| compound | symmetry | method | a_exc (Wannier-Mott) [Å] | exciton binding energy E_b (Wannier–Mott model) [eV] |
|---|---|---|---|---|
| LiB6 | Cmmm | the Wannier-Mott model (on r²SCAN's masses and permittivity) | 14.2 | 0.063 |